Relaxed structures from a DFT study of atomic H adsorbed on Si-terminated Mo3Si(110) precovered with 11.1 C per nm²

They can include metastable forms and reference structures, such as a clean host or a free molecule. Learned potentials proposed many of the starting structures, and made any amorphous part.

A slab (C15HMo48Si24), relaxed in rev-vdW-DF2 with the first 32 atoms held:
88
Lattice="11.9807 0 0 -3.9936 11.2955 0 0 0 22.5" pbc="T T F"
Si 5.99 0 6
Si 9.984 1.412 6
Si 1.997 2.824 6
Si 5.99 4.236 6
Si -1.997 5.648 6
Si 1.997 7.06 6
Si 5.99 8.472 6
Si -1.997 9.884 6
Mo 0.499 0.706 6.865
Mo 3.494 0.706 6.865
Mo -0.499 3.53 6.865
Mo 8.486 3.53 6.865
Mo 4.493 6.354 6.865
Mo 7.488 6.354 6.865
Mo 0.499 9.178 6.865
Mo 3.494 9.178 6.865
Mo 7.987 0.706 7.729
Mo 5.99 2.118 7.729
Mo 3.994 3.53 7.729
Mo 1.997 4.942 7.729
Mo 0 6.354 7.729
Mo -1.997 7.766 7.729
Mo 7.987 9.178 7.729
Mo 5.99 10.589 7.729
Mo 1.498 2.118 8.594
Mo 10.483 2.118 8.594
Mo 6.489 4.942 8.594
Mo 9.485 4.942 8.594
Mo 2.496 7.766 8.594
Mo 5.491 7.766 8.594
Mo -1.498 10.589 8.594
Mo 1.498 10.589 8.594
Si -0.015 8.483 9.232
Si 0.029 0.009 9.414
Si 0.018 4.275 9.418
Si 3.971 5.649 9.361
Si 3.967 9.92 9.426
Si 4.013 1.325 9.503
Si 8.012 2.836 9.498
Si 7.992 7.046 9.469
Mo 9.485 0.718 10.345
Mo 2.597 3.525 10.314
Mo 6.573 0.777 10.407
Mo 5.497 3.42 10.357
Mo 1.445 6.29 10.358
Mo 6.481 9.299 10.392
Mo -1.474 6.476 10.458
Mo -2.694 9.142 10.507
Mo 5.753 6.473 10.972
Mo 0.122 2.136 11.075
Mo 10.109 3.639 11.131
C -0.016 7.942 11.087
Mo 3.698 7.915 11.133
Mo 0.082 10.189 11.055
Mo 2.099 0.611 11.199
Mo 7.865 4.941 11.199
Mo 4.638 1.763 12.04
C 5.79 4.48 12.14
Mo 3.629 4.832 12.125
C 10.302 1.567 12.161
Mo 0.546 4.807 12.152
Mo 8.009 7.425 12.225
Mo 4.284 10.624 12.211
Mo 7.398 10.866 12.178
C 2.552 6.483 12.28
Mo 8.221 2.194 12.403
C -2.57 10.173 12.374
C 2.888 9.209 12.509
C 6.601 0.902 12.643
Mo 1.294 7.95 12.668
Mo -1.332 8.241 12.784
Si 2.04 2.777 12.864
C 8.911 4.05 12.918
Si 5.877 8.782 12.875
Si 1.717 10.614 12.862
Si 9.992 5.566 13.093
C 2.963 1.276 13.226
C 6.05 7.064 13.169
C -0.236 6.32 13.423
C 0.175 9.756 13.398
Si 6.655 5.415 13.495
C 5.925 10.448 13.638
Si -1.3 10.833 13.595
C 2.108 4.394 13.668
C 9.162 7.111 13.716
Si 9.699 0.94 13.989
Si 1.43 5.975 14.35
H 6.967 4.871 14.845

A slab (C15HMo48Si24), relaxed in rev-vdW-DF2 with the first 32 atoms held:
88
Lattice="11.9807 0 0 -3.9936 11.2955 0 0 0 22.5" pbc="T T F"
Si 5.99 0 6
Si 9.984 1.412 6
Si 1.997 2.824 6
Si 5.99 4.236 6
Si -1.997 5.648 6
Si 1.997 7.06 6
Si 5.99 8.472 6
Si -1.997 9.884 6
Mo 0.499 0.706 6.865
Mo 3.494 0.706 6.865
Mo -0.499 3.53 6.865
Mo 8.486 3.53 6.865
Mo 4.493 6.354 6.865
Mo 7.488 6.354 6.865
Mo 0.499 9.178 6.865
Mo 3.494 9.178 6.865
Mo 7.987 0.706 7.729
Mo 5.99 2.118 7.729
Mo 3.994 3.53 7.729
Mo 1.997 4.942 7.729
Mo 0 6.354 7.729
Mo -1.997 7.766 7.729
Mo 7.987 9.178 7.729
Mo 5.99 10.589 7.729
Mo 1.498 2.118 8.594
Mo 10.483 2.118 8.594
Mo 6.489 4.942 8.594
Mo 9.485 4.942 8.594
Mo 2.496 7.766 8.594
Mo 5.491 7.766 8.594
Mo -1.498 10.589 8.594
Mo 1.498 10.589 8.594
Si -0.018 8.498 9.273
Si 0.017 4.274 9.402
Si 3.957 5.67 9.445
Si 3.99 9.908 9.369
Si 7.992 11.268 9.389
Si 3.987 1.414 9.474
Si 7.947 2.849 9.453
Si 8.009 7.107 9.46
Mo 9.41 0.627 10.334
Mo 2.489 3.541 10.319
Mo 5.463 3.583 10.402
Mo -1.511 6.521 10.444
Mo 6.496 9.242 10.353
Mo 6.499 0.842 10.459
Mo 1.334 6.442 10.517
Mo -2.531 9.165 10.46
C 2.386 9.956 10.942
Mo 10.014 3.382 11.024
Mo 5.953 6.469 11.045
Mo 0.201 10.452 10.953
Mo 0.006 1.971 11.095
Mo 3.791 7.906 11.06
Mo 2.02 0.586 11.175
Mo 8.087 5.035 11.176
C -0.087 8.198 11.208
Mo 0.305 4.63 12.015
Mo 4.233 10.49 12.043
Mo 4.379 1.988 12.117
Mo 3.366 4.999 12.121
C -1.708 5.215 12.123
Mo 7.394 10.731 12.142
Mo 7.881 2.266 12.152
C 10.068 1.535 12.292
Mo 8.286 7.717 12.332
C 2.637 6.901 12.404
Mo 1.554 8.628 12.448
C -2.664 10.047 12.49
C 5.013 3.967 12.586
Si 5.75 8.534 12.842
Si 1.873 2.831 12.875
Mo -0.813 7.089 12.876
Si 5.85 0.303 13.196
C 2.676 1.276 13.22
C 6.43 6.887 13.166
C 7.867 4.117 13.306
Si 6.315 5.044 13.259
C 0.551 10.25 13.288
Si -1.208 10.779 13.419
Si 9.1 5.442 13.548
C 7.57 0.639 13.604
C 1.844 4.489 13.62
C 5.933 10.222 13.566
Si 1.418 6.252 13.747
H 5.071 1.717 13.766
Si 9.364 0.618 13.917
C -2.525 7.22 13.894

A slab (C15HMo48Si24), relaxed in rev-vdW-DF2 with the first 32 atoms held:
88
Lattice="11.9807 0 0 -3.9936 11.2955 0 0 0 22.5" pbc="T T F"
Si 5.99 0 6
Si 9.984 1.412 6
Si 1.997 2.824 6
Si 5.99 4.236 6
Si -1.997 5.648 6
Si 1.997 7.06 6
Si 5.99 8.472 6
Si -1.997 9.884 6
Mo 0.499 0.706 6.865
Mo 3.494 0.706 6.865
Mo -0.499 3.53 6.865
Mo 8.486 3.53 6.865
Mo 4.493 6.354 6.865
Mo 7.488 6.354 6.865
Mo 0.499 9.178 6.865
Mo 3.494 9.178 6.865
Mo 7.987 0.706 7.729
Mo 5.99 2.118 7.729
Mo 3.994 3.53 7.729
Mo 1.997 4.942 7.729
Mo 0 6.354 7.729
Mo -1.997 7.766 7.729
Mo 7.987 9.178 7.729
Mo 5.99 10.589 7.729
Mo 1.498 2.118 8.594
Mo 10.483 2.118 8.594
Mo 6.489 4.942 8.594
Mo 9.485 4.942 8.594
Mo 2.496 7.766 8.594
Mo 5.491 7.766 8.594
Mo -1.498 10.589 8.594
Mo 1.498 10.589 8.594
Si 3.997 5.625 9.342
Si 0.047 8.418 9.262
Si 0.023 0.005 9.431
Si -0.02 4.263 9.426
Si 3.96 9.915 9.435
Si 4.001 1.347 9.483
Si 8.008 2.855 9.493
Si 8.025 7.051 9.508
Mo 9.473 0.712 10.35
Mo 5.478 3.425 10.347
Mo 2.595 3.503 10.325
Mo 1.566 6.162 10.253
Mo 6.574 0.806 10.378
Mo 6.456 9.283 10.387
Mo -1.407 6.494 10.586
Mo -2.674 9.166 10.58
Mo 5.725 6.463 10.955
Mo 0.13 10.328 10.957
Mo 0.124 2.158 11.112
Mo 10.09 3.569 11.112
Mo 3.608 7.899 11.14
C -0.575 8.367 11.079
Mo 2.088 0.597 11.229
Mo 7.857 4.951 11.248
Mo 4.647 1.754 12.041
C 5.778 4.441 12.123
Mo 3.609 4.842 12.137
Mo 4.161 10.576 12.148
C 10.282 1.544 12.177
Mo 0.63 4.882 12.184
C 2.413 6.488 12.224
Mo 7.318 10.859 12.202
Mo 7.876 7.403 12.305
Mo 8.17 2.168 12.388
C 2.673 9.147 12.429
C -2.675 10.273 12.428
Mo 0.948 7.899 12.523
C 6.564 0.86 12.633
C -0.656 6.332 12.826
Si 5.757 8.765 12.835
Si 2.06 2.772 12.889
C 8.91 3.996 12.9
Mo -1.592 8.334 12.944
Si 1.628 10.592 12.912
C 2.981 1.265 13.233
C 5.866 7.047 13.164
Si 9.689 5.593 13.288
C 0.1 9.718 13.418
Si 6.49 5.421 13.516
C 5.769 10.42 13.607
Si -1.349 10.848 13.637
C 2.199 4.34 13.745
C 8.976 7.167 13.901
Si 9.595 0.903 13.965
Si 2.147 6.095 14.188
H 6.835 4.863 14.853

A slab (C15HMo48Si24), relaxed in rev-vdW-DF2 with the first 32 atoms held:
88
Lattice="11.9807 0 0 -3.9936 11.2955 0 0 0 22.5" pbc="T T F"
Si 5.99 0 6
Si 9.984 1.412 6
Si 1.997 2.824 6
Si 5.99 4.236 6
Si -1.997 5.648 6
Si 1.997 7.06 6
Si 5.99 8.472 6
Si -1.997 9.884 6
Mo 0.499 0.706 6.865
Mo 3.494 0.706 6.865
Mo -0.499 3.53 6.865
Mo 8.486 3.53 6.865
Mo 4.493 6.354 6.865
Mo 7.488 6.354 6.865
Mo 0.499 9.178 6.865
Mo 3.494 9.178 6.865
Mo 7.987 0.706 7.729
Mo 5.99 2.118 7.729
Mo 3.994 3.53 7.729
Mo 1.997 4.942 7.729
Mo 0 6.354 7.729
Mo -1.997 7.766 7.729
Mo 7.987 9.178 7.729
Mo 5.99 10.589 7.729
Mo 1.498 2.118 8.594
Mo 10.483 2.118 8.594
Mo 6.489 4.942 8.594
Mo 9.485 4.942 8.594
Mo 2.496 7.766 8.594
Mo 5.491 7.766 8.594
Mo -1.498 10.589 8.594
Mo 1.498 10.589 8.594
Si -0.026 8.447 9.251
Si -0.001 0.004 9.449
Si 4.081 1.413 9.447
Si 7.974 2.787 9.436
Si -0.03 4.256 9.439
Si 3.96 5.637 9.408
Si 7.994 7.091 9.435
Si 3.964 9.86 9.387
Mo 2.498 3.57 10.336
Mo 9.408 0.637 10.386
Mo 5.474 3.501 10.353
Mo -2.607 9.209 10.43
Mo 6.496 9.22 10.37
Mo 1.417 6.371 10.458
Mo -1.444 6.501 10.522
Mo 6.557 0.765 10.572
Mo 0.22 10.274 10.92
Mo 2.181 0.701 11
Mo 7.974 4.95 10.967
Mo 5.91 6.33 11.121
Mo 3.891 7.747 11.074
Mo -0.014 2.06 11.15
Mo 9.963 3.545 11.155
C 0.073 8.082 11.218
C 2.211 10.286 11.679
Mo 4.334 10.275 11.987
Mo 0.32 4.721 12.081
Mo 3.478 4.962 12.131
Mo 8.256 7.636 12.094
C 10.085 1.518 12.187
Mo 4.442 2.179 12.19
Mo 7.374 10.849 12.279
C 5.446 4.338 12.368
Mo 7.988 2.126 12.481
C 2.523 6.727 12.489
Mo 1.666 8.538 12.484
C 3.567 0.255 12.568
C -2.868 9.424 12.727
C 0.945 1.099 12.82
Si 1.97 2.718 12.85
C 6.2 1.225 12.929
Si 9.828 5.623 12.904
Si 5.869 8.46 12.904
C 8.487 4.229 12.965
Mo -1.04 8.243 12.972
C 6.679 6.847 13.208
Si 1.166 10.977 13.321
Si -2.018 10.967 13.398
C -0.444 6.251 13.459
C 1.791 4.376 13.571
Si 6.771 5.002 13.551
C 5.827 10.197 13.582
Si 9.397 0.667 13.872
C 0.452 9.257 13.923
Si 1.35 6.082 14.04
H 6.545 4.629 14.985

A slab (C15HMo48Si24), relaxed in rev-vdW-DF2 with the first 32 atoms held:
88
Lattice="11.9807 0 0 -3.9936 11.2955 0 0 0 22.5" pbc="T T F"
Si 5.99 0 6
Si 9.984 1.412 6
Si 1.997 2.824 6
Si 5.99 4.236 6
Si -1.997 5.648 6
Si 1.997 7.06 6
Si 5.99 8.472 6
Si -1.997 9.884 6
Mo 0.499 0.706 6.865
Mo 3.494 0.706 6.865
Mo -0.499 3.53 6.865
Mo 8.486 3.53 6.865
Mo 4.493 6.354 6.865
Mo 7.488 6.354 6.865
Mo 0.499 9.178 6.865
Mo 3.494 9.178 6.865
Mo 7.987 0.706 7.729
Mo 5.99 2.118 7.729
Mo 3.994 3.53 7.729
Mo 1.997 4.942 7.729
Mo 0 6.354 7.729
Mo -1.997 7.766 7.729
Mo 7.987 9.178 7.729
Mo 5.99 10.589 7.729
Mo 1.498 2.118 8.594
Mo 10.483 2.118 8.594
Mo 6.489 4.942 8.594
Mo 9.485 4.942 8.594
Mo 2.496 7.766 8.594
Mo 5.491 7.766 8.594
Mo -1.498 10.589 8.594
Mo 1.498 10.589 8.594
Si 0.002 8.503 9.288
Si 7.947 2.852 9.449
Si 0.014 4.275 9.404
Si 3.957 5.67 9.445
Si 4.003 9.89 9.353
Si 7.995 11.264 9.39
Si 3.987 1.411 9.483
Si 8.009 7.108 9.463
Mo 9.41 0.628 10.328
Mo 2.486 3.544 10.32
Mo 5.459 3.577 10.405
Mo -1.509 6.522 10.447
Mo 6.498 9.245 10.363
Mo 6.5 0.816 10.452
Mo 1.327 6.449 10.526
Mo -2.523 9.157 10.467
Mo 10.011 3.373 11.024
Mo 5.943 6.475 11.045
Mo 0.209 10.443 10.982
Mo 0.002 1.967 11.097
Mo 3.782 7.915 11.069
Mo 2.022 0.583 11.178
Mo 8.081 5.03 11.175
C -0.118 8.201 11.24
C 2.354 10.069 11.252
Mo 0.296 4.626 12.018
Mo 4.274 10.487 12.044
Mo 4.378 1.99 12.13
Mo 7.861 2.252 12.139
Mo 3.36 4.996 12.123
C -1.723 5.211 12.113
Mo 7.402 10.734 12.145
C 10.057 1.531 12.3
Mo 8.277 7.708 12.335
C 2.618 6.892 12.4
Mo 1.524 8.603 12.5
C -2.666 10.043 12.499
C 5.002 3.958 12.597
Si 1.867 2.826 12.872
Mo -0.832 7.067 12.893
Si 5.766 8.539 12.857
Si 5.821 0.29 13.226
C 2.671 1.274 13.222
C 6.417 6.879 13.165
C 7.858 4.102 13.3
Si 6.309 5.036 13.253
C 0.526 10.239 13.357
Si -1.224 10.777 13.439
Si 9.09 5.426 13.547
C 7.562 0.627 13.582
C 1.843 4.479 13.623
C 5.952 10.225 13.587
H 5.066 1.711 13.787
Si 1.411 6.234 13.763
Si 9.355 0.618 13.931
C -2.544 7.204 13.903

A slab (C15HMo48Si24), relaxed in rev-vdW-DF2 with the first 32 atoms held:
88
Lattice="11.9807 0 0 -3.9936 11.2955 0 0 0 22.5" pbc="T T F"
Si 5.99 0 6
Si 9.984 1.412 6
Si 1.997 2.824 6
Si 5.99 4.236 6
Si -1.997 5.648 6
Si 1.997 7.06 6
Si 5.99 8.472 6
Si -1.997 9.884 6
Mo 0.499 0.706 6.865
Mo 3.494 0.706 6.865
Mo -0.499 3.53 6.865
Mo 8.486 3.53 6.865
Mo 4.493 6.354 6.865
Mo 7.488 6.354 6.865
Mo 0.499 9.178 6.865
Mo 3.494 9.178 6.865
Mo 7.987 0.706 7.729
Mo 5.99 2.118 7.729
Mo 3.994 3.53 7.729
Mo 1.997 4.942 7.729
Mo 0 6.354 7.729
Mo -1.997 7.766 7.729
Mo 7.987 9.178 7.729
Mo 5.99 10.589 7.729
Mo 1.498 2.118 8.594
Mo 10.483 2.118 8.594
Mo 6.489 4.942 8.594
Mo 9.485 4.942 8.594
Mo 2.496 7.766 8.594
Mo 5.491 7.766 8.594
Mo -1.498 10.589 8.594
Mo 1.498 10.589 8.594
Si -0.044 8.449 9.252
Si 0.035 4.285 9.398
Si 3.987 5.646 9.441
Si 3.987 9.93 9.395
Si 7.977 11.283 9.389
Si 7.95 2.86 9.489
Si 7.999 7.108 9.457
Si 4.03 1.424 9.567
Mo 2.541 3.526 10.296
Mo 9.408 0.66 10.35
Mo 6.56 0.825 10.419
Mo -2.606 9.225 10.429
Mo 6.429 9.299 10.372
Mo 5.487 3.516 10.522
Mo 1.355 6.412 10.536
Mo -1.528 6.525 10.452
C 2.347 9.875 10.719
Mo 0.172 10.386 10.883
Mo 10.068 3.447 10.996
Mo 5.96 6.48 11.019
Mo 3.796 7.889 11.04
Mo 0.063 2.012 11.066
Mo 2.03 0.573 11.217
Mo 8.099 5.037 11.194
C -0.056 8.142 11.177
Mo 0.342 4.644 12.034
Mo 3.455 4.978 12.102
C 10.149 1.56 12.173
C -1.689 5.222 12.174
Mo 3.98 10.476 12.194
Mo 7.283 10.788 12.212
Mo 8.055 2.279 12.415
C 2.661 6.897 12.382
Mo 8.27 7.79 12.352
Mo 1.614 8.682 12.418
C -2.755 10.06 12.435
C 6.622 0.785 12.539
Mo 4.656 1.55 12.474
C 4.963 3.61 12.624
Si 1.954 2.796 12.839
Si 5.732 8.56 12.838
Mo -0.768 7.088 12.868
C 0.345 10.395 13.016
Si 6.19 4.989 13.116
C 2.742 1.215 13.247
C 6.392 6.88 13.166
C 7.838 4.187 13.304
Si 9.054 5.535 13.547
C 5.703 10.29 13.548
C 1.933 4.458 13.578
Si -1.404 10.71 13.648
Si 1.504 6.242 13.758
Si 9.476 0.779 13.885
C -2.487 7.302 13.872
Si 1.933 10.903 13.943
H -1.718 10.339 15.069

A slab (C15Mo48Si24), relaxed in rev-vdW-DF2 with the first 32 atoms held:
87
Lattice="11.9807 0 0 -3.9936 11.2955 0 0 0 22.5" pbc="T T F"
Si 5.99 0 6
Si 9.984 1.412 6
Si 1.997 2.824 6
Si 5.99 4.236 6
Si -1.997 5.648 6
Si 1.997 7.06 6
Si 5.99 8.472 6
Si -1.997 9.884 6
Mo 0.499 0.706 6.865
Mo 3.494 0.706 6.865
Mo -0.499 3.53 6.865
Mo 8.486 3.53 6.865
Mo 4.493 6.354 6.865
Mo 7.488 6.354 6.865
Mo 0.499 9.178 6.865
Mo 3.494 9.178 6.865
Mo 7.987 0.706 7.729
Mo 5.99 2.118 7.729
Mo 3.994 3.53 7.729
Mo 1.997 4.942 7.729
Mo 0 6.354 7.729
Mo -1.997 7.766 7.729
Mo 7.987 9.178 7.729
Mo 5.99 10.589 7.729
Mo 1.498 2.118 8.594
Mo 10.483 2.118 8.594
Mo 6.489 4.942 8.594
Mo 9.485 4.942 8.594
Mo 2.496 7.766 8.594
Mo 5.491 7.766 8.594
Mo -1.498 10.589 8.594
Mo 1.498 10.589 8.594
Si -0.041 8.454 9.26
Si 0.036 4.287 9.397
Si 3.989 5.645 9.436
Si 3.987 9.93 9.39
Si 7.983 11.286 9.391
Si 7.95 2.86 9.488
Si 8.003 7.108 9.454
Si 4.029 1.416 9.576
Mo 9.412 0.665 10.347
Mo 2.541 3.529 10.289
Mo 6.563 0.824 10.422
Mo -1.514 6.523 10.45
Mo -2.617 9.214 10.414
Mo 6.43 9.301 10.37
Mo 5.487 3.509 10.526
Mo 1.368 6.409 10.534
C 2.353 9.873 10.717
Mo 0.182 10.379 10.906
Mo 10.068 3.451 10.994
Mo 5.958 6.475 11.014
Mo 3.805 7.886 11.036
Mo 0.056 2.024 11.066
Mo 2.023 0.58 11.226
Mo 8.093 5.038 11.192
C -0.025 8.13 11.184
Mo 0.341 4.647 12.034
Mo 3.462 4.973 12.097
C 10.144 1.565 12.178
C -1.69 5.223 12.176
Mo 4.008 10.473 12.166
Mo 7.262 10.8 12.216
Mo 8.262 7.772 12.33
Mo 8.054 2.288 12.409
C 2.678 6.887 12.383
Mo 1.637 8.666 12.422
C -2.765 10.102 12.43
C 6.646 0.772 12.542
Mo 4.694 1.537 12.502
C 4.965 3.587 12.62
Si 1.942 2.801 12.833
Si 5.738 8.565 12.842
Mo -0.766 7.088 12.868
C 0.424 10.372 13.037
Si 6.18 4.992 13.111
C 6.392 6.883 13.165
C 2.753 1.247 13.273
C 7.828 4.191 13.302
Si 9.051 5.535 13.545
Si -1.345 10.738 13.473
C 1.938 4.46 13.577
C 5.707 10.294 13.563
Si 1.511 6.242 13.759
Si 9.462 0.782 13.888
C -2.497 7.305 13.859
Si 1.99 10.913 13.973
